Simulation summary

AlHf2Pt3 [R-3m]
functional: HSE12s+SOC
V/N: 16.7 Å³ per atom

Al6PAs5 [C222]
functional: r2SCAN
d_max from Al to its first coordination shell: 2.458 Å

LaMg4Zn [P4/mmm]
functional: PBEsol
remark: doubtful
DOS near E_F (about ±0.2 eV): 0.491 states/eV per atom

Ba2F2OSe2V2 [I4/mmm]
functional: SevenNet-0 (machine-learned potential)
remark: not the ground state
V/N: 20.5 Å³ per atom

K2P2Pt [Cmcm]
functional: HSE06
remark: doubtful: it includes the strain energy of another functional's geometry
E_form: -0.63 eV per atom

AlBaGaSe6Si [P1]
functional: PBEsol
ε_∞ (isotropic average): 6.912
mean long-wavelength refractive index: 2.629

AlClS [P3m1], +1.5% [1-100] uniaxial strain
functional: HSE06+D3
calculated E_gap: 4.87 eV

KSSeTl [I212121]
functional: PBEsol
remark: doubtful
ε_∞ (isotropic average): 6.141
mean long-wavelength refractive index: 2.478